First-principles data

Formula	Symmetry	Functional	Formation enthalpy [eV per atom]	observed
CsCoFeO₄ (cesium cobalt iron oxide)	I4̄, no. 82	r2SCAN+U	-1.4	-
NaGaSiS4	I-4	HSEsol	-1.0	-
intermetallic TiFeCoSn	R3̄m, no. 166	r2SCAN	-0.2	-
Mn₆BeZnC₂ (manganese beryllium zinc carbide)	Fm3̄m, no. 225	r2SCAN	-0.1	-
NaBi₃O₄Cl₂	Amm2, no. 38	r2SCANh	-1.5	-
Fe₃O₂Br₅	Pmn2₁, no. 31	r2SCAN+U+rVV10	-0.9	-
Y2Th5O13	P1	r2SCAN	-4.0	-
CaFe₂O₄ (calcium iron oxide)	P1̄, no. 2	r2SCAN+U	-2.1	CaFe2O4 (Pnma): formation enthalpy = -1476.5 kJ/mol (298 K)